Relaxed structures from a DFT study of Cl on O's site next to Ga on Zr's site in ZrO2 (P21/c)

They can include metastable forms and reference structures, such as a clean host or a free molecule. Learned potentials proposed many of the starting structures, and made any amorphous part.

A periodic cell (ClGaO95Zr47), relaxed in HSE06:
144
Lattice="-4.2653 -10.3944 -5.2491 4.2653 -10.3944 5.2491 -11.1837 5.1972 5.2491" pbc="T T T"
Zr -3.366 -10.216 -3.764
O -4.932 -9.091 -2.793
O -4.488 -6.558 -2.522
O -4.503 -11.747 -2.401
O -7.754 -9.495 -1.862
O -2.587 -14.688 -1.837
O -2.612 -9.513 -1.843
O -2.683 -4.326 -1.822
Zr -6.055 -10.613 -1.505
Zr -6.087 -5.488 -1.541
Zr -3.793 -13.232 -1.053
Zr -8.967 -8.027 -1.101
Zr -3.8 -8.032 -1.119
O -2.1 -17.279 -0.786
O -7.254 -12.08 -0.776
O -2.098 -12.098 -0.774
O -12.419 -6.87 -0.779
O -7.26 -6.934 -0.782
O -2.103 -6.901 -0.799
O -5.377 -14.342 -0.103
O -0.218 -14.336 -0.112
O -10.526 -9.116 -0.128
O -5.374 -9.131 -0.13
O -0.233 -9.118 -0.137
O -5.462 -3.983 -0.116
O -0.256 -3.961 -0.081
O -10.535 -3.932 -0.118
O -10.068 -6.464 0.117
O -4.92 -6.473 0.114
O -4.929 -11.665 0.165
O -3.07 -3.481 0.73
O -3.039 -13.908 0.811
O -8.191 -8.699 0.793
O -3.047 -8.693 0.784
O -13.36 -3.489 0.784
O -8.223 -3.47 0.806
Zr -1.338 -18.005 1.066
Zr -6.495 -12.77 1.115
Zr -1.338 -12.765 1.088
Zr -11.645 -7.582 1.093
Zr -6.487 -7.574 1.108
Zr -1.343 -7.576 1.095
Zr -11.646 -2.368 1.1
Zr -6.528 -2.36 1.119
Zr -1.277 -2.437 1.254
Zr -4.261 -15.39 1.534
Zr 0.898 -15.378 1.52
Zr -9.395 -10.172 1.538
Zr -4.251 -10.173 1.53
Zr 0.907 -10.131 1.465
Zr -9.407 -4.981 1.524
Zr -4.239 -4.974 1.522
Zr 0.926 -4.988 1.517
Zr -4.235 0.196 1.516
O -2.568 -16.554 1.836
O -2.546 -11.288 1.828
O -12.813 -6.088 1.847
O -7.68 -6.073 1.813
O -2.538 -6.09 1.833
O -7.71 -0.859 1.814
O -2.542 -0.943 1.844
O -7.694 -11.293 1.854
O -5.818 -14.257 2.508
O -0.74 -14.3 2.499
O -5.822 -9.056 2.511
O -0.672 -9.075 2.494
O -10.96 -9.044 2.508
O -5.808 -3.852 2.49
O -10.971 -3.844 2.501
O -5.813 1.332 2.489
O -0.649 -3.896 2.553
O -5.367 -16.934 2.747
O -0.227 -11.769 2.73
O -10.498 -11.687 2.742
O -10.494 -6.52 2.747
O -5.358 -6.523 2.748
O -0.215 -6.541 2.743
O -10.538 -1.292 2.747
O -5.381 -1.32 2.732
O -5.363 -11.726 2.767
O 1.715 -9.381 3.293
O -8.606 -14.662 3.38
O -3.512 -14.733 3.427
O -8.643 -9.505 3.438
O -3.493 -9.5 3.418
O -8.644 -4.3 3.41
O -3.463 -4.275 3.387
O -8.66 0.95 3.403
Zr -6.934 -15.811 3.726
Zr -12.067 -10.611 3.725
Zr -6.925 -10.606 3.743
Zr -1.789 -10.613 3.711
Zr -12.083 -5.414 3.714
Zr -6.937 -5.406 3.717
Zr -1.782 -5.436 3.736
Zr -12.107 -0.198 3.74
Zr -6.957 -0.167 3.698
Zr 0.241 -13.327 4.126
Zr -9.813 -13.208 4.138
Zr 0.475 -8.029 4.13
Zr -9.849 -2.793 4.124
Zr -4.691 -2.807 4.131
Zr -4.697 -13.215 4.154
Cl 2.336 -11.998 4.215
Zr -9.828 -8.002 4.152
Zr -4.705 -8.014 4.158
Zr -9.909 2.469 4.182
O -2.972 -12.12 4.445
O -8.1 -6.932 4.418
O -8.139 -1.666 4.41
O -8.125 -12.087 4.473
O -2.992 -6.9 4.455
O -11.368 -14.44 4.992
O -1.103 -9.151 5.119
O -6.273 -9.118 5.15
O -6.25 -3.921 5.089
O -5.802 -1.238 5.348
O -10.951 -11.685 5.365
O -0.657 -11.696 5.356
O -5.805 -11.65 5.383
O -10.951 -6.452 5.356
O -5.791 -6.46 5.379
O -0.658 -6.475 5.371
O -10.96 -1.266 5.364
O -10.834 3.733 5.635
O -3.932 -8.685 6.028
O 1.242 -8.744 5.991
O -3.921 -3.495 6.009
O -9.096 -3.422 5.983
O -9.045 1.655 6.018
O -9.111 -8.625 6.088
Zr -2.222 -7.588 6.341
Zr -7.372 -2.321 6.284
Zr -7.394 -7.506 6.376
Zr -5.163 -10.131 6.795
Zr -5.105 -4.981 6.753
O -8.483 -5.886 6.899
O -8.579 -11.26 7.074
O -3.416 -6.098 7.078
O -8.566 -0.891 7.083
O -6.643 -3.744 7.661
O -6.735 -8.981 7.784
O -6.274 -6.383 8.053
Ga -7.737 -4.97 8.585

A periodic cell (ClGaO95Zr47, charge -2), relaxed in HSE06:
144
Lattice="-4.2653 -10.3944 -5.2491 4.2653 -10.3944 5.2491 -11.1837 5.1972 5.2491" pbc="T T T"
Zr -3.417 -10.244 -3.76
O -4.949 -9.03 -2.729
O -4.487 -6.539 -2.517
O -4.282 -11.566 -2.341
O -7.734 -9.572 -1.974
O -2.556 -9.46 -1.855
O -2.607 -14.661 -1.849
O -2.689 -4.48 -1.767
Zr -6.012 -10.694 -1.535
Zr -6.024 -5.394 -1.532
Zr -3.81 -13.18 -1.096
Zr -8.923 -8.041 -1.125
Zr -3.796 -8.046 -1.12
O -2.098 -17.294 -0.827
O -2.069 -12.097 -0.776
O -12.323 -6.95 -0.837
O -7.222 -6.94 -0.829
O -2.083 -6.944 -0.788
O -7.433 -11.851 -0.509
O -0.256 -19.44 -0.124
O -5.399 -14.316 -0.097
O -0.237 -14.318 -0.133
O -5.37 -9.174 -0.112
O -0.227 -9.16 -0.115
O -10.487 -9.143 -0.143
O -5.414 -3.959 -0.107
O -10.526 -3.949 -0.102
O -10.013 -6.474 0.113
O -4.917 -6.485 0.108
O -4.965 -11.695 0.159
O -3.052 -13.866 0.799
O -8.162 -8.74 0.753
O -3.059 -8.713 0.79
O -13.356 -3.507 0.794
O -8.2 -3.483 0.817
O -3.106 -3.478 0.802
Cl -2.098 -0.616 0.883
Zr -1.348 -17.964 1.102
Zr -1.317 -12.775 1.098
Zr -11.629 -7.574 1.07
Zr -6.482 -7.594 1.083
Zr -1.35 -7.588 1.102
Zr -11.665 -2.396 1.12
Zr -6.467 -2.397 1.083
Zr -6.519 -12.755 1.153
Zr -4.248 -15.35 1.532
Zr 0.9 -15.392 1.532
Zr -9.394 -10.192 1.537
Zr -4.263 -10.179 1.534
Zr 0.919 -10.179 1.512
Zr -9.394 -4.99 1.533
Zr -4.284 -5.004 1.495
Zr 0.872 -4.925 1.485
Zr -4.408 0.318 1.46
O -2.517 -16.419 1.806
O -2.56 -11.303 1.833
O -12.8 -6.078 1.806
O -7.666 -6.087 1.809
O -2.554 -6.103 1.842
O -7.678 -0.887 1.814
O -7.752 -11.348 1.979
Ga -2.201 -2.735 2.281
O -5.813 -14.25 2.537
O -0.645 -14.24 2.507
O -10.95 -9.058 2.486
O -5.839 -9.061 2.509
O -0.688 -9.061 2.506
O -10.951 -3.867 2.513
O -5.797 -3.854 2.521
O -5.861 1.372 2.493
O -0.684 -3.926 2.563
O -5.351 -16.925 2.739
O -0.217 -11.715 2.719
O -10.489 -6.533 2.738
O -5.353 -6.533 2.73
O -0.212 -6.543 2.747
O -5.354 -1.292 2.721
O -10.531 -11.724 2.755
O -5.374 -11.72 2.778
O -10.509 -1.341 2.76
O -8.628 -14.681 3.401
O -3.495 -14.702 3.436
O -8.652 -9.5 3.437
O -3.504 -9.502 3.412
O 1.629 -9.541 3.446
O -8.644 -4.332 3.448
O -3.414 -4.228 3.379
O -8.64 0.893 3.404
Zr -6.933 -15.82 3.729
Zr -12.1 -10.591 3.708
Zr -1.786 -10.631 3.693
Zr -1.743 -5.451 3.745
Zr -12.092 -5.414 3.703
Zr -6.927 -5.415 3.729
Zr -6.978 -0.215 3.72
O 2.348 -12.354 3.757
Zr -6.95 -10.623 3.775
Zr -12.068 -0.224 3.75
Zr 0.634 -13.191 4.117
Zr -9.843 -8.003 4.149
Zr 0.47 -8.009 4.129
Zr -9.852 -13.221 4.171
Zr -4.699 -13.215 4.174
Zr -4.715 -8.018 4.151
Zr -9.859 -2.817 4.162
Zr -4.675 -2.743 4.195
Zr -9.914 2.414 4.178
O -8.097 -6.957 4.406
O -8.137 -1.721 4.439
O -8.148 -12.095 4.508
O -2.985 -12.108 4.456
O -3.014 -6.889 4.457
O -6.269 -9.12 5.143
O -1.174 -9.113 5.111
O -6.257 -3.908 5.127
O -11.283 1.142 5.068
O -10.696 4.077 5.164
O -0.651 -11.634 5.347
O -5.793 -6.445 5.329
O -5.811 -11.665 5.392
O -10.969 -11.635 5.374
O -10.926 -6.468 5.365
O -0.676 -6.439 5.362
O -10.96 -1.317 5.391
O -5.846 -1.265 5.386
O -3.945 -8.676 6.037
O -3.914 -3.524 6.011
O -9.052 1.725 6.039
O -9.123 -8.643 6.093
O 1.071 -8.515 6.078
O -9.14 -3.401 6.078
Zr -2.264 -7.529 6.34
Zr -7.402 -7.547 6.368
Zr -7.404 -2.365 6.365
Zr -5.144 -10.162 6.793
Zr -5.162 -4.974 6.765
O -8.442 -5.862 6.856
O -8.561 -11.277 7.065
O -3.419 -6.056 7.068
O -8.574 -0.846 7.055
O -6.719 -9.063 7.737
O -6.699 -3.852 7.761
O -6.207 -6.54 7.894
Zr -7.786 -5.444 8.954

A periodic cell (ClGaO95Zr47), relaxed in DD-r2SCAN (20.6% exact exchange):
144
Lattice="-4.2734 -10.3983 -5.2344 4.2734 -10.3983 5.2344 -11.1317 5.1992 5.2344" pbc="T T T"
Zr -3.374 -10.226 -3.751
O -4.937 -9.091 -2.777
O -4.475 -6.562 -2.522
O -4.491 -11.75 -2.404
O -2.605 -14.719 -1.81
O -7.755 -9.524 -1.835
O -2.63 -9.542 -1.816
O -2.701 -4.357 -1.795
Zr -6.039 -10.612 -1.502
Zr -6.074 -5.486 -1.536
Zr -3.788 -13.23 -1.051
Zr -8.946 -8.025 -1.097
Zr -3.794 -8.029 -1.115
O -2.076 -17.313 -0.808
O -7.216 -12.111 -0.797
O -2.076 -12.127 -0.794
O -7.221 -6.963 -0.8
O -12.367 -6.898 -0.8
O -2.08 -6.93 -0.82
O -5.369 -14.35 -0.097
O -0.224 -14.344 -0.105
O -10.502 -9.123 -0.121
O -5.366 -9.137 -0.121
O -0.239 -9.126 -0.129
O -5.452 -3.986 -0.107
O -0.259 -3.968 -0.074
O -10.512 -3.936 -0.111
O -10.03 -6.464 0.11
O -4.896 -6.473 0.108
O -4.904 -11.668 0.157
O -3.07 -3.462 0.744
O -3.043 -13.888 0.829
O -8.182 -8.675 0.815
O -3.052 -8.672 0.804
O -13.34 -3.466 0.804
O -8.215 -3.446 0.828
Zr -1.325 -18.019 1.061
Zr -6.47 -12.781 1.111
Zr -1.327 -12.775 1.084
Zr -11.605 -7.59 1.09
Zr -6.462 -7.582 1.106
Zr -1.331 -7.586 1.092
Zr -11.607 -2.376 1.096
Zr -6.503 -2.367 1.118
Zr -1.271 -2.439 1.243
Zr -4.242 -15.401 1.529
Zr 0.901 -15.389 1.516
Zr -9.362 -10.182 1.534
Zr -4.233 -10.183 1.527
Zr 0.915 -10.144 1.463
Zr -9.374 -4.989 1.52
Zr -4.221 -4.983 1.519
Zr 0.927 -4.995 1.513
Zr -4.218 0.191 1.512
O -2.535 -16.537 1.81
O -7.644 -11.27 1.826
O -2.513 -11.268 1.802
O -12.753 -6.066 1.82
O -7.632 -6.05 1.788
O -2.503 -6.068 1.806
O -2.51 -0.92 1.812
O -7.661 -0.835 1.786
O -5.796 -14.26 2.507
O -0.736 -14.301 2.5
O -5.802 -9.057 2.512
O -0.664 -9.075 2.495
O -10.925 -9.046 2.508
O -5.79 -3.852 2.492
O -10.937 -3.845 2.5
O -5.793 1.335 2.488
O -0.644 -3.891 2.551
O -5.332 -16.944 2.733
O -0.205 -11.773 2.715
O -10.448 -11.697 2.728
O -10.447 -6.527 2.733
O -5.324 -6.527 2.735
O -0.193 -6.545 2.729
O -10.489 -1.298 2.733
O -5.346 -1.324 2.719
O -5.328 -11.733 2.753
O 1.712 -9.423 3.309
O -3.505 -14.763 3.439
O -8.584 -14.691 3.392
O -3.486 -9.53 3.431
O -8.626 -4.331 3.427
O -3.457 -4.302 3.398
O -8.637 0.923 3.415
O -8.624 -9.537 3.454
Zr -6.897 -15.812 3.714
Zr -12.015 -10.61 3.713
Zr -6.889 -10.604 3.733
Zr -1.767 -10.612 3.701
Zr -12.033 -5.411 3.703
Zr -6.902 -5.404 3.711
Zr -1.759 -5.434 3.725
Zr -12.055 -0.195 3.729
Zr -6.92 -0.165 3.689
Zr 0.253 -13.326 4.117
Zr -9.771 -13.209 4.126
Zr -4.668 -13.215 4.142
Cl 2.386 -12.059 4.145
Zr -9.784 -8.001 4.141
Zr -4.677 -8.011 4.147
Zr 0.49 -8.03 4.118
Zr -9.806 -2.79 4.114
Zr -4.662 -2.803 4.122
Zr -9.861 2.472 4.168
O -2.925 -12.152 4.411
O -8.064 -12.12 4.438
O -8.04 -6.963 4.385
O -2.946 -6.929 4.42
O -8.076 -1.698 4.374
O -11.329 -14.452 4.984
O -1.086 -9.157 5.11
O -6.243 -9.122 5.144
O -6.22 -3.925 5.085
O -10.89 -11.686 5.344
O -0.624 -11.698 5.335
O -10.89 -6.453 5.335
O -0.625 -6.476 5.349
O -10.9 -1.265 5.342
O -5.756 -1.237 5.328
O -5.759 -11.652 5.361
O -5.746 -6.461 5.359
O -10.777 3.739 5.607
O -3.914 -8.663 6.033
O 1.244 -8.722 5.995
O -3.906 -3.468 6.016
O -9.069 -3.393 5.994
O -9.009 1.678 6.022
O -9.08 -8.6 6.097
Zr -2.188 -7.595 6.323
Zr -7.324 -2.33 6.269
Zr -7.347 -7.513 6.361
Zr -5.068 -4.988 6.738
Zr -5.123 -10.141 6.774
O -8.402 -5.854 6.848
O -8.507 -11.237 7.03
O -3.359 -6.074 7.035
O -8.493 -0.865 7.041
O -6.605 -3.745 7.653
O -6.689 -8.985 7.768
O -6.218 -6.384 8.026
Ga -7.686 -4.97 8.571

A periodic cell (ClGaO95Zr47, charge -2), relaxed in DD-r2SCAN (20.6% exact exchange):
144
Lattice="-4.2734 -10.3983 -5.2344 4.2734 -10.3983 5.2344 -11.1317 5.1992 5.2344" pbc="T T T"
Zr -3.42 -10.253 -3.752
O -4.954 -9.042 -2.722
O -4.479 -6.55 -2.519
O -4.282 -11.583 -2.348
O -7.724 -9.587 -1.969
O -2.627 -14.695 -1.826
O -2.572 -9.489 -1.832
O -2.707 -4.503 -1.748
Zr -6.006 -10.702 -1.531
Zr -6.009 -5.392 -1.53
Zr -3.802 -13.185 -1.097
Zr -8.901 -8.042 -1.127
Zr -3.793 -8.049 -1.12
O -12.281 -6.974 -0.854
O -2.08 -17.326 -0.847
O -2.053 -12.128 -0.796
O -7.19 -6.962 -0.844
O -2.067 -6.971 -0.809
O -7.417 -11.846 -0.497
O -0.257 -19.452 -0.125
O -5.39 -14.325 -0.096
O -0.245 -14.329 -0.13
O -5.362 -9.183 -0.108
O -0.234 -9.167 -0.112
O -10.462 -9.149 -0.14
O -10.503 -3.955 -0.096
O -5.396 -3.962 -0.106
O -9.977 -6.478 0.103
O -4.896 -6.488 0.1
O -4.944 -11.703 0.152
O -3.054 -13.853 0.814
O -8.144 -8.734 0.762
O -3.064 -8.697 0.804
O -13.331 -3.489 0.811
O -8.186 -3.47 0.83
O -3.088 -3.47 0.798
Cl -2.09 -0.633 0.848
Zr -1.341 -17.982 1.095
Zr -1.308 -12.788 1.093
Zr -11.591 -7.585 1.063
Zr -6.457 -7.604 1.079
Zr -1.341 -7.598 1.094
Zr -11.626 -2.403 1.118
Zr -6.443 -2.405 1.078
Zr -6.493 -12.764 1.154
Zr -4.231 -15.365 1.524
Zr 0.9 -15.407 1.524
Zr -9.361 -10.207 1.531
Zr -4.247 -10.189 1.529
Zr 0.924 -10.189 1.501
Zr -9.362 -5.001 1.527
Zr -4.263 -5.009 1.483
Zr 0.87 -4.933 1.478
Zr -4.391 0.308 1.452
O -2.488 -16.411 1.78
O -2.529 -11.288 1.807
O -12.742 -6.062 1.781
O -7.625 -6.076 1.789
O -2.526 -6.09 1.817
O -7.632 -0.868 1.788
O -7.713 -11.344 1.973
Ga -2.189 -2.739 2.268
O -5.79 -14.257 2.534
O -0.637 -14.244 2.503
O -10.915 -9.064 2.48
O -5.821 -9.066 2.508
O -0.681 -9.063 2.502
O -10.916 -3.87 2.51
O -5.774 -3.857 2.514
O -5.839 1.369 2.489
O -0.684 -3.917 2.552
O -5.317 -16.937 2.723
O -10.486 -11.735 2.741
O -0.195 -11.721 2.704
O -10.442 -6.542 2.72
O -5.319 -6.538 2.715
O -0.194 -6.545 2.73
O -10.464 -1.345 2.745
O -5.323 -1.295 2.709
O -5.34 -11.728 2.766
O -8.601 -14.705 3.405
O -3.484 -14.733 3.441
O 1.627 -9.568 3.442
O -8.631 -9.527 3.447
O -3.495 -9.527 3.419
O -3.395 -4.237 3.371
O -8.617 0.871 3.412
O -8.623 -4.358 3.456
Zr -6.9 -15.825 3.718
O 2.392 -12.387 3.683
Zr -12.05 -10.594 3.694
Zr -1.765 -10.634 3.681
Zr -1.724 -5.451 3.731
Zr -12.041 -5.416 3.69
Zr -6.893 -5.416 3.722
Zr -12.022 -0.219 3.738
Zr -6.943 -0.213 3.71
Zr -6.914 -10.624 3.769
Zr 0.664 -13.189 4.097
Zr -9.799 -8.005 4.134
Zr -4.69 -8.017 4.14
Zr 0.484 -8.011 4.111
Zr -9.817 -2.814 4.147
Zr -9.807 -13.222 4.156
Zr -4.67 -13.219 4.161
Zr -4.64 -2.738 4.179
Zr -9.876 2.416 4.166
O -2.945 -12.136 4.422
O -8.042 -6.985 4.379
O -2.976 -6.909 4.428
O -8.081 -1.748 4.404
O -8.091 -12.123 4.482
O -6.241 -9.125 5.138
O -1.156 -9.122 5.099
O -6.221 -3.91 5.112
O -11.245 1.144 5.061
O -10.641 4.08 5.144
O -10.912 -11.642 5.35
O -0.623 -11.642 5.323
O -10.87 -6.47 5.341
O -5.751 -6.448 5.309
O -0.644 -6.445 5.337
O -5.764 -11.67 5.372
O -10.905 -1.314 5.365
O -5.808 -1.265 5.365
O -3.924 -8.662 6.036
O -3.887 -3.514 6.003
O -9.02 1.743 6.039
O -9.094 -8.628 6.092
O 1.087 -8.517 6.065
O -9.112 -3.377 6.078
Zr -2.231 -7.54 6.321
Zr -7.359 -2.374 6.344
Zr -7.367 -7.556 6.363
Zr -5.119 -4.984 6.74
Zr -5.104 -10.172 6.773
O -8.37 -5.834 6.803
O -8.495 -11.258 7.025
O -3.365 -6.041 7.03
O -8.506 -0.826 7.013
O -6.674 -9.07 7.722
O -6.654 -3.855 7.742
O -6.149 -6.545 7.867
Zr -7.724 -5.44 8.921

A periodic cell (ClGaO95Zr47), relaxed in r2SCAN:
144
Lattice="-4.2817 -10.4501 -5.2588 4.2817 -10.4501 5.2588 -11.1779 5.2251 5.2588" pbc="T T T"
Zr -3.383 -10.273 -3.771
O -4.954 -9.136 -2.791
O -4.485 -6.595 -2.532
O -4.499 -11.809 -2.414
O -2.612 -14.796 -1.814
O -7.78 -9.574 -1.839
O -2.636 -9.592 -1.82
O -2.709 -4.381 -1.798
Zr -6.057 -10.669 -1.506
Zr -6.091 -5.517 -1.541
Zr -3.802 -13.302 -1.058
Zr -8.979 -8.07 -1.105
Zr -3.808 -8.074 -1.123
O -2.082 -17.403 -0.817
O -7.24 -12.174 -0.806
O -2.083 -12.191 -0.803
O -7.246 -7.001 -0.808
O -2.086 -6.967 -0.828
O -12.409 -6.936 -0.809
O -5.392 -14.422 -0.098
O -0.228 -14.416 -0.107
O -10.542 -9.169 -0.122
O -5.388 -9.183 -0.123
O -0.244 -9.172 -0.132
O -10.552 -3.956 -0.113
O -5.476 -4.006 -0.108
O -0.261 -3.988 -0.076
O -10.061 -6.495 0.112
O -4.911 -6.505 0.11
O -4.919 -11.724 0.158
O -3.056 -13.955 0.837
O -8.212 -8.716 0.823
O -3.064 -8.713 0.811
O -13.388 -3.48 0.813
O -8.244 -3.46 0.836
O -3.082 -3.478 0.752
Zr -1.329 -18.103 1.069
Zr -6.492 -12.839 1.119
Zr -1.332 -12.834 1.091
Zr -11.644 -7.623 1.098
Zr -6.485 -7.615 1.114
Zr -1.336 -7.618 1.099
Zr -11.648 -2.383 1.104
Zr -6.526 -2.374 1.126
Zr -1.274 -2.446 1.248
Zr -4.262 -15.473 1.534
Zr 0.901 -15.46 1.521
Zr -9.399 -10.228 1.539
Zr -4.252 -10.228 1.531
Zr 0.911 -10.19 1.466
Zr -9.411 -5.01 1.525
Zr -4.24 -5.002 1.524
Zr 0.927 -5.015 1.518
Zr -4.236 0.196 1.517
O -2.546 -16.616 1.814
O -7.673 -11.323 1.83
O -2.525 -11.322 1.806
O -12.799 -6.092 1.823
O -7.662 -6.078 1.792
O -2.515 -6.096 1.811
O -2.52 -0.921 1.816
O -7.69 -0.836 1.791
O -0.746 -14.373 2.509
O -5.824 -14.33 2.517
O -10.971 -9.09 2.518
O -5.829 -9.102 2.522
O -0.673 -9.119 2.505
O -10.982 -3.863 2.51
O -5.817 -3.87 2.503
O -5.82 1.342 2.498
O -0.653 -3.909 2.561
O -5.352 -17.029 2.747
O -10.485 -11.756 2.742
O -0.208 -11.832 2.728
O -10.483 -6.561 2.746
O -5.343 -6.561 2.749
O -0.194 -6.578 2.743
O -10.527 -1.305 2.747
O -5.364 -1.332 2.733
O -5.348 -11.792 2.767
O 1.709 -9.475 3.329
O -8.619 -14.767 3.412
O -8.661 -4.355 3.447
O -3.475 -4.327 3.42
O -8.672 0.924 3.437
O -3.522 -14.839 3.459
O -8.658 -9.587 3.474
O -3.503 -9.58 3.451
Zr -6.924 -15.895 3.734
Zr -12.06 -10.668 3.733
Zr -1.777 -10.669 3.72
Zr -1.768 -5.465 3.744
Zr -12.078 -5.442 3.722
Zr -6.929 -5.436 3.73
Zr -12.1 -0.201 3.749
Zr -6.947 -0.17 3.708
Zr -6.916 -10.661 3.753
Zr 0.246 -13.396 4.134
Zr -9.812 -13.279 4.144
Zr 0.484 -8.074 4.135
Zr -9.847 -2.809 4.131
Zr -4.686 -2.822 4.139
Zr -4.691 -13.285 4.159
Cl 2.389 -12.127 4.16
Zr -4.701 -8.056 4.164
Zr -9.826 -8.045 4.158
Zr -9.903 2.481 4.184
O -2.942 -12.215 4.428
O -8.075 -7 4.402
O -2.962 -6.967 4.436
O -8.11 -1.711 4.39
O -8.098 -12.183 4.454
O -11.375 -14.526 5.009
O -1.1 -9.203 5.133
O -6.251 -3.946 5.108
O -6.275 -9.169 5.166
O -0.63 -11.755 5.36
O -10.932 -11.743 5.37
O -5.782 -11.709 5.388
O -10.933 -6.484 5.36
O -5.769 -6.493 5.385
O -0.63 -6.508 5.375
O -10.943 -1.271 5.368
O -5.78 -1.242 5.354
O -10.819 3.76 5.632
O 1.242 -8.763 6.027
O -3.928 -3.481 6.049
O -9.109 -3.408 6.025
O -3.936 -8.703 6.067
O -9.12 -8.641 6.129
O -9.049 1.69 6.056
Zr -7.357 -2.337 6.3
Zr -2.202 -7.629 6.355
Zr -7.38 -7.547 6.392
Zr -5.151 -10.187 6.805
Zr -5.096 -5.009 6.766
O -8.445 -5.883 6.877
O -8.546 -11.29 7.058
O -3.38 -6.101 7.063
O -8.533 -0.866 7.069
O -6.642 -3.763 7.689
O -6.725 -9.028 7.802
O -6.248 -6.416 8.065
Ga -7.725 -5.001 8.613

A periodic cell (ClGaO95Zr47, charge -2), relaxed in r2SCAN:
144
Lattice="-4.2817 -10.4501 -5.2588 4.2817 -10.4501 5.2588 -11.1779 5.2251 5.2588" pbc="T T T"
Zr -3.43 -10.3 -3.772
O -4.97 -9.085 -2.735
O -4.487 -6.582 -2.53
O -4.291 -11.639 -2.359
O -7.748 -9.633 -1.974
O -2.631 -14.77 -1.831
O -2.579 -9.54 -1.834
O -2.711 -4.526 -1.756
Zr -6.018 -10.751 -1.535
Zr -6.028 -5.424 -1.535
Zr -3.816 -13.255 -1.104
Zr -8.933 -8.086 -1.135
Zr -3.804 -8.091 -1.127
O -2.087 -17.415 -0.855
O -12.325 -7.011 -0.862
O -7.215 -6.997 -0.852
O -2.058 -12.19 -0.805
O -2.071 -7.007 -0.817
O -7.437 -11.914 -0.513
O -0.262 -19.552 -0.125
O -5.413 -14.396 -0.098
O -0.248 -14.401 -0.131
O -10.503 -9.195 -0.142
O -5.384 -9.231 -0.112
O -0.238 -9.213 -0.114
O -10.544 -3.975 -0.098
O -5.422 -3.983 -0.108
O -10.01 -6.509 0.104
O -4.91 -6.521 0.101
O -4.957 -11.759 0.153
O -3.066 -13.919 0.821
O -8.175 -8.774 0.769
O -3.076 -8.736 0.813
O -13.38 -3.503 0.82
O -8.217 -3.484 0.837
O -3.103 -3.491 0.801
Cl -2.102 -0.639 0.863
Zr -1.345 -18.066 1.102
Zr -1.312 -12.847 1.101
Zr -11.632 -7.618 1.069
Zr -6.48 -7.636 1.087
Zr -1.345 -7.631 1.103
Zr -11.667 -2.411 1.124
Zr -6.465 -2.414 1.084
Zr -6.515 -12.823 1.16
Zr 0.9 -15.478 1.528
Zr -4.25 -15.436 1.529
Zr -9.4 -10.251 1.536
Zr -4.265 -10.235 1.534
Zr 0.922 -10.236 1.506
Zr -9.4 -5.02 1.531
Zr -4.283 -5.031 1.489
Zr 0.871 -4.954 1.483
Zr -4.412 0.313 1.457
O -2.5 -16.491 1.784
O -2.54 -11.341 1.81
O -12.79 -6.089 1.785
O -7.655 -6.104 1.793
O -2.537 -6.119 1.822
O -7.662 -0.87 1.792
O -7.74 -11.391 1.971
Ga -2.2 -2.747 2.282
O -5.819 -14.328 2.544
O -0.645 -14.314 2.514
O -10.96 -9.108 2.491
O -5.847 -9.11 2.517
O -0.691 -9.108 2.512
O -10.962 -3.888 2.52
O -5.803 -3.875 2.525
O -5.867 1.377 2.499
O -0.686 -3.941 2.563
O -5.337 -17.022 2.736
O -0.197 -11.78 2.718
O -10.48 -6.575 2.734
O -5.34 -6.572 2.73
O -0.193 -6.58 2.743
O -5.34 -1.302 2.721
O -10.522 -11.795 2.755
O -5.359 -11.787 2.779
O -10.501 -1.353 2.758
O -8.639 -14.784 3.427
O -3.512 -9.578 3.439
O -3.416 -4.267 3.395
O -8.652 0.873 3.432
O -3.502 -14.809 3.46
O -8.666 -9.577 3.468
O 1.629 -9.617 3.461
O -8.658 -4.381 3.475
Zr -6.927 -15.909 3.737
O 2.391 -12.447 3.713
Zr -12.095 -10.652 3.714
Zr -1.775 -10.692 3.7
Zr -1.731 -5.481 3.749
Zr -12.086 -5.447 3.71
Zr -6.92 -5.446 3.74
Zr -6.97 -0.219 3.729
Zr -6.941 -10.681 3.787
Zr -12.066 -0.225 3.757
Zr 0.656 -13.261 4.116
Zr 0.48 -8.056 4.128
Zr -9.849 -13.294 4.173
Zr -4.694 -13.289 4.177
Zr -4.713 -8.062 4.156
Zr -9.841 -8.049 4.151
Zr -9.858 -2.833 4.163
Zr -4.664 -2.759 4.195
Zr -9.918 2.424 4.182
O -2.962 -12.2 4.438
O -8.078 -7.019 4.396
O -2.991 -6.948 4.443
O -8.115 -1.76 4.421
O -8.124 -12.188 4.495
O -1.171 -9.167 5.121
O -6.253 -3.931 5.135
O -11.298 1.152 5.084
O -6.272 -9.171 5.159
O -10.684 4.098 5.171
O -0.63 -11.699 5.348
O -5.775 -6.48 5.336
O -10.954 -11.7 5.376
O -5.788 -11.727 5.397
O -10.913 -6.502 5.367
O -0.649 -6.475 5.364
O -10.946 -1.319 5.391
O -5.831 -1.27 5.391
O -3.911 -3.526 6.039
O -9.132 -8.669 6.123
O -3.946 -8.702 6.068
O 1.086 -8.56 6.096
O -9.149 -3.394 6.108
O -9.061 1.755 6.07
Zr -7.397 -7.591 6.39
Zr -2.245 -7.572 6.352
Zr -7.391 -2.381 6.376
Zr -5.131 -10.218 6.802
O -8.415 -5.87 6.838
Zr -5.149 -5.004 6.77
O -8.545 -0.828 7.043
O -8.533 -11.311 7.052
O -3.387 -6.068 7.058
O -6.711 -9.114 7.757
O -6.693 -3.874 7.777
O -6.179 -6.578 7.905
Zr -7.763 -5.472 8.966
